Computed values

Calculations on La1 O4 Ta1 (Pbca, no. 61) with r²SCANh yield a formation energy from the elements of -3.5 eV atom⁻¹.
Calculations on PbBi4Nb2O11Te (Pmc21) with r2SCAN yield a formation energy from the elements of -1.8 eV atom⁻¹.
Calculations on BiIn3Te2 (I4/mmm) with r²SCAN+rVV10 yield a formation energy from the elements of -0.3 eV atom⁻¹.
With r2SCAN, we obtain for Mg4 P10 Te1 (F-43m, no. 216) a formation energy from the elements of -0.3 eV atom⁻¹.